Calculated properties

We ran r2SCAN + spin-orbit coupling on n-type conduction in Sr2VN3 [Cmce] and found that its Seebeck coefficient at 900 K (doping 1e+18 per cm³) is -664 μV/K, its Seebeck coefficient at 900 K (doping 1e+19 per cm³) is -466 μV/K, its Seebeck coefficient at 900 K (doping 1e+20 per cm³) is -272 μV/K and its Seebeck coefficient at 900 K (doping 1e+21 per cm³) is -101 μV/K.
We ran r2SCAN on clinopyroxene NaScGe2O6 (at 600 K) and found that its lattice thermal conductivity within one 100 nm grain (a) is 1.4 W/(m K), its lattice thermal conductivity within one 100 nm grain (b) is 1.6 W/(m K) and its lattice thermal conductivity within one 100 nm grain (c) is 2.2 W/(m K).